Calculated properties

Q: What does r²SCAN+rVV10 give for Np2Tl3NaTe6 in C2/m?
A: The cell volume per atom is 34.6 Å^3/atom.